Calculated properties

r²SCAN predicts that Ga substituting for Al (site 1 of 2) in Co2NiCuAl4 (Amm2) (1 in 16) has a density of states within about 0.4 eV of the Fermi level of 0.465 states/eV per atom.

HISS gives a neutral magnesium-on-aluminum antisite defect (Mg_Al) in triclinic MgAu8Al2 (P-1, no. 2) (33-site supercell) a density of states within about 0.4 eV of the Fermi level of 0.202 states/eV per atom.

GGA-PBEsol predicts that Mg3Y3IrCuZn (P3) has a density of states within about 0.4 eV of the Fermi level of 0.779 states/eV per atom.

r²SCAN predicts that Pd4AuIn3 (P4/mmm) has a density of states within about 0.4 eV of the Fermi level of 0.333 states/eV per atom.

r²SCAN predicts that PdPt3Si4 (Pm) has a density of states within about 0.4 eV of the Fermi level of 0.242 states/eV per atom, a shear modulus (Hill average) of 75.93 GPa, a Young's modulus (Hill average) of 200.1 GPa, an energy of mixing from PtSi and PdSi in the Pnma structure of -7.703 meV/atom, a Poisson's ratio (Hill average) of 0.318 and a longitudinal speed of sound in a polycrystal of 5.055 km/s.

GGA-PBEsol gives zinc at the aluminum position (Zn_Al) (8-fold site) in tetragonal BaGa4Al3 (P4/mmm, no. 123) (8.33% Zn doping) a density of states within about 0.4 eV of the Fermi level of 0.286 states/eV per atom.

GGA-PBEsol predicts that indium at the silicon position (In_Si) in orthorhombic Zr3SiN (Cmcm, no. 63) (1/6 substitution) has a density of states within about 0.4 eV of the Fermi level of 0.523 states/eV per atom.

HSE predicts that tetragonal Sc3Co2Ga (P4/mmm, no. 123) has a density of states within about 0.4 eV of the Fermi level of 0.352 states/eV per atom, a spin polarisation near the Fermi level of 25.02 % and a largest spin moment on one atom of 1.652 μB.